First-principles data

formula; space group; functional; remark; largest lasting moment of a d shell in the paramagnet [μB]; largest instantaneous moment of a d shell [μB]
tetragonal intermetallic FePt8; No. 139; PBEsol+DMFT; doubtful: differences from other cells or methods may come from unequal k-meshes, smearings or other settings; 2.993; 3.121